| Formula | Space group | System | Method | Mean atomic volume [Å3/atom] |
|---|---|---|---|---|
| Cu3Zn3OS5 | P3m1 | at 1 GPa | PBE+D3(BJ) | 17.0 |
| ScTaPd2Pb2 | R3m | - | BLYP | 23.2 |
| Ac2ZnGe | Fm-3m | - | PET-OMat-S (machine-learned potential) | 29.5 |
| RhCu | Pm-3m | - | PBE | 13.2 |
| Ba2HgFeS4 | P4/mmm | +1% biaxial strain in the (110) plane | SevenNet-l3i5 (machine-learned potential) | 30.0 |
| monoclinic indium(II) selenide | - | - | PBE+D3(BJ) | 25.9 |
| TaMoS4 | R3m | - | optB88-vdW | 18.8 |
| In2GaAlS6 | P-6m2 | at 1 GPa | PBE | 21.2 |
| RuCo2NiSi8 | R3m | - | PBEsol | 13.1 |
| Li5Sb | R32 | +1.6% biaxial strain in the (0001) plane | PBE | 18.9 |
| W3ReS2Se6 | P3m1 | - | rev-vdW-DF2 | 20.0 |
| Hg2TeS | Fmmm | - | r²SCAN | 26.4 |